1. diffusion of the pair of substitutional C and a vacancy on Si sites along the (112)[1-10] symmetric tilt grain boundary in C11b WSi2: RPBE (remark: not checked against measurements) defect segregation energy, E<sub>seg</sub>, from the WSi<sub>2</sub> bulk to the boundary (negative for attraction) -3.24 eV